With r²SCAN, we obtain for V5B6 (Cmmm) a bulk modulus of 291 GPa.
Calculations on Sr<sub>3</sub>GeI<sub>2</sub> (#12) with r²SCAN+rVV10 yield a bulk modulus of 24 GPa.
Calculations on ordered Na<sub>1.5</sub>Li<sub>1.5</sub>Sb (#156) with r²SCAN+rVV10 yield a bulk modulus of 26 GPa.
With r²SCAN+rVV10, we obtain for hafnium telluride (HfTe<sub>4</sub>) (#124) a bulk modulus of 32 GPa.
With r²SCAN+D3, we obtain for ZrI3 (P63/mcm) a bulk modulus of 15 GPa.
Calculations on zinc iron titanium oxide (Zn<sub>11</sub>Fe<sub>6</sub>Ti<sub>6</sub>O<sub>32</sub>) (#12) with r²SCAN+U yield a bulk modulus of 171 GPa.
With r²SCAN, we obtain for Ta5GeB2 (I4/mcm) a bulk modulus of 249 GPa.
With r²SCAN, we obtain for Ag2CuVO4 (Cc) a bulk modulus of 76 GPa.
With r²SCAN, we obtain for Pt<sub>3</sub>Ga<sub>2</sub>GeSi<sub>3</sub> (#54) a bulk modulus of 151 GPa.
With r²SCAN, we obtain for KBaScMoO<sub>6</sub> (#186) a bulk modulus of 101 GPa.
With r²SCAN, we obtain for niobium mercury carbide (Nb<sub>2</sub>HgC) (#164) a bulk modulus of 162 GPa.
Calculations on Co<sub>4</sub>Pt<sub>20</sub>SiP<sub>3</sub> (#123) with r²SCAN yield a bulk modulus of 235 GPa.
Calculations on lithium terbium yttrium telluride (Li<sub>2</sub>TbYTe<sub>4</sub>) (#8) with r²SCAN+rVV10 yield a bulk modulus of 38 GPa.
Calculations on calcium lanthanum thorium nitride (CaLaTh<sub>2</sub>N<sub>4</sub>) (#10) with r²SCAN yield a bulk modulus of 143 GPa.
With r²SCAN, we obtain for MnHf29N40 (Cm) a bulk modulus of 204 GPa.
With r²SCAN+rVV10, we obtain for Ba<sub>2</sub>CdSbP (#36) a bulk modulus of 32 GPa.